Computed values

crystal	symmetry	system	functional	result
Pd4AuCu	P4/mmm	-	vdW-DF	electronic DOS in a window of about ±0.2 eV centered on the Fermi energy 1.273 states/eV per atom
Sr2NiCu	R3m	on the lattice of Sr2AuCu	r2SCAN meta-GGA	electronic DOS in a window of about ±0.2 eV centered on the Fermi energy 0.737 states/eV per atom; direction-averaged ωp 3.715 eV; ħω_p,ab 3.827 eV; directionally averaged resistivity–mean free path product 17.93 10⁻¹⁶ Ω m²; bulk resistivity × MFP, basal plane 16.05 10⁻¹⁶ Ω m²